First-principles data

half-Heusler YNiSb by r²SCAN → ΔE_f -0.99 eV per atom